{"compound": "C18H10BF2N3", "space_group": "P-1", "method": "r2SCAN+rVV10", "average QTAIM charge of C [e]": 0.16, "average QTAIM charge of H [e]": 0.09, "average QTAIM charge of B [e]": 2.43, "average QTAIM charge of N [e]": -1.45, "average QTAIM charge of F [e]": -0.86}
{"compound": "KPrPdO3", "space_group": "#12", "method": "DFT (r2SCAN)", "average QTAIM charge of K [e]": 0.82, "average QTAIM charge of Pr [e]": 2.16, "average QTAIM charge of Pd [e]": 0.75, "average QTAIM charge of O [e]": -1.24}
{"compound": "CsNaOsO4", "space_group": "I-4", "method": "DFT (r2SCAN)", "average QTAIM charge of Cs [e]": 0.88, "average QTAIM charge of Na [e]": 0.90, "average QTAIM charge of Os [e]": 2.22, "average QTAIM charge of O [e]": -1.00}
{"compound": "Ba2NdSbO6", "space_group": "#225", "method": "DFT (r2SCAN)", "average QTAIM charge of Ba [e]": 1.59, "average QTAIM charge of Nd [e]": 2.17, "average QTAIM charge of Sb [e]": 3.05, "average QTAIM charge of O [e]": -1.40}
{"compound": "TaNb2Au", "space_group": "#99", "method": "DFT (r2SCAN)", "average QTAIM charge of Ta [e]": 0.58, "average QTAIM charge of Nb [e]": 0.40, "average QTAIM charge of Au [e]": -1.37}
{"compound": "Rb3TbSc2Se6", "space_group": "#12", "method": "r2SCAN+rVV10", "average QTAIM charge of Rb [e]": 0.78, "average QTAIM charge of Tb [e]": 1.89, "average QTAIM charge of Sc [e]": 1.83, "average QTAIM charge of Se [e]": -1.32}
{"compound": "V6Cr5Co", "space_group": "#71", "method": "DFT (r2SCAN)", "average QTAIM charge of V [e]": 0.55, "average QTAIM charge of Cr [e]": -0.40, "average QTAIM charge of Co [e]": -1.26}
{"compound": "Rb5Zr4F21", "space_group": "#4", "method": "DFT (r2SCAN)", "average QTAIM charge of Rb [e]": 0.93, "average QTAIM charge of Zr [e]": 2.87, "average QTAIM charge of F [e]": -0.77}
{"compound": "MgAg3Zn", "space_group": "C2/c", "method": "DFT (r2SCAN)", "average QTAIM charge of Mg [e]": 1.58, "average QTAIM charge of Ag [e]": -0.54, "average QTAIM charge of Zn [e]": 0.04}
{"compound": "NaSc(SeO3)2", "space_group": "#62", "method": "DFT (r2SCAN)", "average QTAIM charge of Na [e]": 0.91, "average QTAIM charge of Sc [e]": 2.18, "average QTAIM charge of Se [e]": 2.09, "average QTAIM charge of O [e]": -1.21}
{"compound": "PtAg2", "space_group": "#164", "method": "DFT (r2SCAN)", "average QTAIM charge of Pt [e]": -0.25, "average QTAIM charge of Ag [e]": 0.12}
{"compound": "MgPd9Sn2", "space_group": "#123", "method": "DFT (r2SCAN)", "average QTAIM charge of Mg [e]": 1.62, "average QTAIM charge of Pd [e]": -0.38, "average QTAIM charge of Sn [e]": 0.89}
{"compound": "C17H17ClN2O3", "space_group": "P-1", "method": "r2SCAN+rVV10", "average QTAIM charge of C [e]": 0.28, "average QTAIM charge of H [e]": 0.10, "average QTAIM charge of O [e]": -1.19, "average QTAIM charge of N [e]": -1.34, "average QTAIM charge of Cl [e]": -0.26}
{"compound": "Sr2Pt2Si", "space_group": "#15", "method": "DFT (r2SCAN)", "average QTAIM charge of Sr [e]": 1.35, "average QTAIM charge of Pt [e]": -1.45, "average QTAIM charge of Si [e]": 0.21}
{"compound": "RbNaTlF3", "space_group": "#11", "method": "DFT (r2SCAN)", "average QTAIM charge of Rb [e]": 0.89, "average QTAIM charge of Na [e]": 0.89, "average QTAIM charge of Tl [e]": 0.78, "average QTAIM charge of F [e]": -0.85}
{"compound": "YFeNi2", "space_group": "#194", "method": "DFT (r2SCAN)", "average QTAIM charge of Y [e]": 1.69, "average QTAIM charge of Fe [e]": 0.02, "average QTAIM charge of Ni [e]": -0.86}
{"compound": "MgNi2In2", "space_group": "#164", "method": "DFT (r2SCAN)", "average QTAIM charge of Mg [e]": 1.56, "average QTAIM charge of Ni [e]": -0.87, "average QTAIM charge of In [e]": 0.09}
{"compound": "Ni2Ru3Rh6", "space_group": "#2", "method": "DFT (r2SCAN)", "average QTAIM charge of Ni [e]": 0.15, "average QTAIM charge of Ru [e]": 0.13, "average QTAIM charge of Rh [e]": -0.12}
{"compound": "YAgSe2", "space_group": "P212121", "method": "DFT (r2SCAN)", "average QTAIM charge of Ag [e]": 0.33, "average QTAIM charge of Y [e]": 1.97, "average QTAIM charge of Se [e]": -1.15}
{"compound": "VB2O4", "space_group": "C2/c", "method": "r2SCAN+U", "average QTAIM charge of V [e]": 1.53, "average QTAIM charge of B [e]": 2.43, "average QTAIM charge of O [e]": -1.60}
{"compound": "CaMnPdAs2", "space_group": "#119", "method": "DFT (r2SCAN)", "average QTAIM charge of Ca [e]": 1.45, "average QTAIM charge of Mn [e]": 0.82, "average QTAIM charge of Pd [e]": -0.50, "average QTAIM charge of As [e]": -0.88}
{"compound": "Sm3Co3Ga", "space_group": "#63", "method": "DFT (r2SCAN)", "average QTAIM charge of Sm [e]": 1.22, "average QTAIM charge of Co [e]": -0.98, "average QTAIM charge of Ga [e]": -0.71}
{"compound": "KLiMnSe2", "space_group": "#119", "method": "DFT (r2SCAN)", "average QTAIM charge of K [e]": 0.84, "average QTAIM charge of Li [e]": 0.87, "average QTAIM charge of Mn [e]": 1.01, "average QTAIM charge of Se [e]": -1.36}
{"compound": "La2GaP", "space_group": "#63", "method": "r2SCAN+rVV10", "average QTAIM charge of La [e]": 1.52, "average QTAIM charge of Ga [e]": -1.22, "average QTAIM charge of P [e]": -1.82}